Task: estimate the PBEsol result for a nanosheet of V$_3$GaIn$_2$C$_3$Ge$_3$ (remark: doubtful: the cell and its end members may not have kept one structure).
Answer: mixing energy relative to isostructural InVCGe and GaVCGe sheets -10.54 meV/atom